Calculated properties

SnLaKSe4 in P2_1 / DFT-r2SCAN / average volume per atom: 32.4 A^3/atom
tetragonal GeS2 in I-42d, start: r²SCAN / G₀W₀@r2SCAN / minimum direct G0W0 band gap (r2SCAN starting point): 4.27 eV / r2SCAN-based G0W0 direct–fundamental gap difference: 0.18 eV
Zr3Te4 in P63/m, species: As / r2SCAN+rVV10 / energy given off on taking up solid As: 1.67 eV per As atom / relative mass increase Δm/m0 for the first As uptake step: 6.4 %
Ru2Sc3Ge3 in Cmcm / DFT-PBEsol / net magnetization: 0.00 Bohr magnetons per atom
BeBaSiO4 in R3 / DFT-r2SCAN / calculated bandgap: 5.16 eV
infinite-layer CuCaO2 / r2SCAN+rVV10 / ρ_calc: 4.90 g/cm3 / energy relative to the most stable decomposition products: 7 meV atom⁻¹ / cohesion energy: 5.07 eV atom⁻¹
InBi (indium bismuthide) in P4/nmm / DFT-PBEsol / minimum eigenvalue of the electron-phonon resistivity tensor ρe-ph at room temperature: 22.53 μΩ·cm / ratio of the resistivity along the least conductive direction to that along the most conductive: 1.78 / square-wire resistivity ρ (w = 8 nm, T = 300 K): 38.2 μΩ·cm
KTaTe2 in P63/mmc / DFT-r2SCAN / average volume per atom: 28.0 A^3/atom
TaSeF3 in Cmc21 / DFT-HSE06 / calculated bandgap: 2.80 eV
OsSe2 (osmium diselenide) in Pnnm / DFT-HSE06 / calculated bandgap: 0.95 eV
Pb2Bi2HgTe5 in R-3m / r2SCAN+rVV10 / average volume per atom: 33.6 A^3/atom
MoW2Se6 in P-62m / DFT-HSE06 / calculated bandgap: 1.81 eV
antiperovskite InMn3N / DFT-r2SCAN / ρ_calc: 7.10 g/cm3 / energy relative to the most stable decomposition products: -21 meV atom⁻¹ / cohesion energy: 3.71 eV atom⁻¹ / D(EF): 0.52 per eV per atom
LiBaBi2Br in P4/nmm / r2SCAN+rVV10 / ρ_calc: 6.97 g/cm3 / cohesion energy: 3.26 eV atom⁻¹ / D(EF): 0.358 per eV per atom
ScSBr in P4_2/mmc / DFT-HSE06 / calculated bandgap: 2.41 eV
NaCl-type lanthanum monoxide / PBEsol, quasi-harmonic to first order / average linear thermal expansion coefficient at room temperature (PBEsol): 9.7 ppm/°C / linear thermal expansivity α averaged from 300 K to 1000 K using the PBEsol functional: 10.7 ppm/°C / average Grüneisen parameter at room temperature (PBEsol): 1.74 / (∂P/∂T)_V at room temperature from PBEsol: 3.97 MPa/K